Calculated properties

compound  case  functional  remark  log10 of an upper bound on the high-pressure rate constant in s⁻¹ (200 °C)  log10 of an upper bound on the high-pressure rate constant in s⁻¹ (300 °C)  log10 of an upper bound on the high-pressure rate constant in s⁻¹ (400 °C)
gas-phase reaction Zn(C5Me5)2 → Zn(C5Me5) + C5Me5  -  a collision-limit estimate on ωB97M(2)//PBE0-D3(BJ)  not checked against measurements  -6.3  -1.6  1.7
gas-phase reaction Pd(allyl)(hfac) → Pd(hfac) + allyl  hfac: hexafluoroacetylacetonato  a collision-limit estimate on ωB97M-V//PBE0-D3(BJ)  not checked against measurements; unsure, as CCSD(T) disagrees  -10.4  -5.1  -1.3
gas-phase reaction TiI(OMe)3 → Ti(OMe)3 + I  -  a collision-limit estimate on CCSD(T)//PBE0-D3(BJ)  not checked against measurements  -12.4  -7.0  -3.2
gas-phase reaction Mg(iPr)2 → Mg(iPr) + iPr  -  a collision-limit estimate on ωB97M-V//PBE0-D3(BJ)  not checked against measurements  -3.8  0.3  3.1
gas-phase reaction WEt6 → WEt5 + Et  -  a collision-limit estimate on ωB97M(2)//PBE0-D3(BJ)  not checked against measurements  6.0  8.7  10.6
the gas-phase reaction Pd(PMe3)2 → Pd(PMe3) + PMe3  -  a collision-limit estimate on ωB97M-V//PBE0-D3(BJ)  not checked against measurements  1.6  4.5  6.5
the gas-phase reaction WO(NH2)4 → WO(NH2)3 + NH2  -  a collision-limit estimate on ωB97M-V//PBE0-D3(BJ)  not checked against measurements  -11.3  -5.9  -2.2
gas-phase reaction Ga(SiH3)Cl2 → GaCl2 + SiH3  -  a collision-limit estimate on ωB97M(2)//PBE0-D3(BJ)  not checked against measurements  -14.7  -9.1  -5.1